Simulation summary

DFT-HSE06 predicts that the (010) surface of CoCu2Al4 in Cm (5.5 Å film) (remark: doubtful) has an electron work function of 4.11 eV.

DFT (LDA) gives the (110) surface of TaNb2W3 in P4/mmm (6.8 Å film) an electron work function of 4.61 eV.

DFT-PBEsol gives a (101̄0)-oriented film of Mg₃Y₃Zn₂Al (about 13 Å thick (on the ordered crystal's own axes)) (remark: doubtful: the cells may differ in a second way, such as a distortion that only some of them made, so their differences needn't come from the stated change) an electron work function of 3.18 eV.

DFT (LDA) predicts that the (0001) hexagonal hafnium digermanide surface in P6₂22 (21.0 Å film) has an electron work function of 4.03 eV.